1. reactant adduct in the vapor-phase ligand-exchange step PtHF$_{5}$ + AlH$_{3}$ → PtH$_{2}$F$_{4}$ + AlH$_{2}$F, triplet: ωB97X-D3(BJ) r(Al–F) for the bond made in the reaction 1.76 Å, aluminum-fluorine bond order from Mayer analysis for the bond that the reaction forms 0.76